monolayer CuInP2Se6 with a CuInP2S6-type structure (at -2% biaxial strain, relaxed from a polar start, dipole pointing up) was studied in PBEsol (remark: not checked against measurements; another form is lower than the polar one), where its lattice parameter a equals 6.239 angstrom, its vertical centre-to-centre distance between the highest and lowest atoms equals 3.51 angstrom, its perpendicular 2D polarization P_⊥ (positive from bottom to top) equals 2.85 pC/m, its out-of-plane electrostatic potential difference Δφ, vacuum above minus below equals 0.322 V and its mean in-plane 2D stress, positive if tensile equals -1.98 N/m.
Within r²SCAN-D4/SMD//B3LYP-D4, the aqueous cleavage of the Si-N bond of Si(NH2)F2-NHSiH3 (a cluster model of silicon nitride) by the HO2⁻ anion with its O-O bond intact (3 further explicit waters, etchant at 1 mol/L, associative path) (remark: this method missed its lab check) is found to have an Int3 adduct free energy vs. free reactants (25 °C) of -48.3 kJ/mol, a G(TS4) − G(separated reactants) for H transfer at 25 °C of -37.5 kJ/mol, a free energy of the adduct INT4 relative to the isolated reactants at 25 °C of -45.2 kJ/mol, a free energy of TS5 (Si-N bond breaking) at 25 °C with respect to the separated reactants of -18.8 kJ/mol and a ΔG_PC relative to isolated reactants (T = 25 °C) of -53.9 kJ/mol.
Within HISS, interstitial H in amorphous Ga-Zn-O with an Ga/Zn atomic ratio of 5/1 (174-atom sample no. 2, Fermi level at the conduction band minimum, against ½H2) (remark: a learned potential made the glass; not checked against measurements) is found to have a formation energy of the most favorable site in the +1 charge state of 0.24 eV.
interstitial O near the interface of amorphous Al2O3 on amorphous InGa3Zn2O8 (0.8 Å into the amorphous InGa3Zn2O8 from interface 1, bonded to 1 O + 1 Zn at charge +1, bonded to 1 Al + 1 Ga + 1 Zn at charge -2) was studied in HSE06 (remark: one site in one model; the defect moves or rebonds away from this site; its depth differs with its charge), where its total spin moment in charge state -2 equals 0.00 μB, its nearest-neighbour distance of the O atom (O–Ga), q = -2 equals 1.868 angstrom and its IAO charge on the oxygen atom (q = -2) equals -0.98 e.
In on Hf's site next to interstitial H in monoclinic HfO2 (P21/c) (charge -1, spin 1/2, about C1 symmetry, nucleus: Hf with 7 O at 2.04 to 2.24 Å, 3.54 Å from the atom with the most spin) was studied in HSE06 (remark: this charge is never the stable one), where its site spin magnetisation (Voronoi-cell integration) equals 0.011 electrons and its d contribution to the site's PAW-sphere spin magnetisation equals 0.010 electrons.
perovskite SrHfO3 with 1 Ge for Hf in 8 formula units (stress-free, space group P-1, pseudocubic axes a ≤ b ≤ c) was studied in PBEsol (remark: not checked against measurements; functionals give different space groups), where its a-axis length equals 4.037 angstrom, its unit cell parameter b equals 4.041 angstrom, its c lattice parameter equals 4.043 angstrom, its formula unit volume V_fu equals 65.96 Å^3, its mean bridging-anion bond angle between neighbouring octahedra equals 159.1 deg and its largest departure of a unit-cell angle from 90° equals 0.1 deg.
An O atom (bonded to 1 Ga and 2 Zn at 1.81 to 1.96 Å) in amorphous Ga-Zn mixed oxide with a molar Ga-to-Zn ratio of 1:2 (defect-free, quenched sample 3) was studied in r²SCAN with semicore states (remark: such values missed their lab check; a learned potential made the glass), where its nuclear quadrupole coupling constant C_Q of ¹⁷O equals 4.33 MHz.
Within HSE06, a complex of Al on a lattice site and Mg on a lattice site in C (carbon) (Fd-3m) (charge 0, spin 1/2, about Cs symmetry, nucleus: Al with 6 C at 1.88 to 2.26 Å and 1 Mg at 2.16 Å, part of the defect, 1.93 Å from the atom with the most spin) (remark: the isotropic part lacks core polarization) is found to have an aluminum-27 A-tensor principal value closest to zero of -57.1 MHz, a ²⁷Al principal hyperfine constant A_ii (middle in magnitude) of -81.8 MHz and a largest-magnitude principal value of the ²⁷Al hyperfine tensor of -85.3 MHz.
gaseous Zr(GeH3)(NMe2)3 (name: tris(dimethylamido)(germyl)zirconium) was studied in binary-encounter-Bethe (BEB) theory on G0W0 levels//ωB97X-D3(BJ) (remark: not checked against measurements), where its peak total electron-impact ionisation cross-section equals 36.7 Å² and its E(σ_max) for electron-impact ionization equals 68 eV.
Within ωB97M-V//r²SCAN+rVV10, the reaction O-H* + InMe3 → O-InMe2* + CH4 (first ligand exchange) on hydroxylated hexagonal La2O3(0001), with 10.0 OH per nm² (1.20 nm² cell) (remark: r2SCAN+rVV10 missed its lab check on barriers) is found to have an activation energy from the adsorbed state of 0.85 eV and a transition state energy with respect to the isolated reactants of -0.75 eV.
An O atom (bonded to 2 Ga and 1 Zn at 1.85 to 1.92 Å) in a-In–Ga–Zn–O with cation ratio In:Ga:Zn = 1:3:2 (defect-free, quenched sample 8) was studied in LAK on r²SCAN geometries (remark: such values missed their lab check; a learned potential made the glass), where its nuclear quadrupole coupling constant C_Q of ¹⁷O equals 5.28 MHz.
Within PBEsol + harmonic transition-state theory on rescaled r²SCAN geometries and vibrations, interstitial O diffusion in RuTi (Pm-3m) (under 1 bar each of H2O and H2, as if the solution stayed dilute and no compound formed) (remark: not checked against measurements) is found to have a log10 P (permeability in atoms/m/s, T = 100 °C) of -16.0, a log10 P (permeability in atoms/m/s, T = 400 °C) of 0.4 and a log10 P (permeability in atoms/m/s, T = 800 °C) of 8.2.
A complex of a Ge atom occupying a Si lattice site and a Cu interstitial defect in alpha-quartz silica (charge 0, spin 1/2, about C1 symmetry, nucleus: O with 1 Si at 1.60 Å and 1 Ge at 1.77 Å, 3.44 Å from the atom with the most spin) was studied in r²SCAN on HSE06 geometries (remark: this charge is never the stable one), where its e²qQ/h for ¹⁷O equals -5.76 MHz and its site spin magnetisation (Voronoi-cell integration) equals 0.037 electrons.
An O atom (bonded to 2 Ga and 1 Zn; 2.59 Å from the defect) at interstitial H (charge -1; as H on metal; nearest metals Zn at 1.6 Å, Zn at 1.6 Å, Ga at 2.7 Å, Ga at 3.0 Å and Ga at 3.4 Å) in amorphous Ga-Zn mixed oxide with a molar Ga-to-Zn ratio of 1:1 was studied in r2SCAN (remark: such values missed their lab check; a learned potential made the glass; usually not the lowest form at this charge; includes a lasting rearrangement of the glass), where its nuclear quadrupole coupling constant C_Q of ¹⁷O equals 5.96 MHz and its EFG asymmetry parameter η equals 0.26.
one Al adatom at the A step of Zr(0001), the step with a square microfacet was studied in r²SCAN+rVV10 (remark: the slab's magnetism may be an artefact), where its energy at the lower step edge relative to the terrace equals -0.844 eV.
Within G0W0@ωB97X-D3(BJ)//ωB97X-D3(BJ), gaseous SiH3(NC4H8) (name: (pyrrolidino)silane) is found to have a negative of the energy of occupied level 7 relative to vacuum, counted from the highest, degenerate levels grouped of 12.7 eV, a negative of the energy of occupied level 8 relative to vacuum, counted from the highest, degenerate levels grouped of 13.5 eV, a negative of the energy of occupied level 9 relative to vacuum, counted from the highest, degenerate levels grouped of 14.3 eV, a negative of the energy of occupied level 10 relative to vacuum, counted from the highest, degenerate levels grouped of 15.1 eV, a negative of the energy of occupied level 11 relative to vacuum, counted from the highest, degenerate levels grouped of 15.8 eV and a negative of the energy of occupied level 12 relative to vacuum, counted from the highest, degenerate levels grouped of 16.6 eV.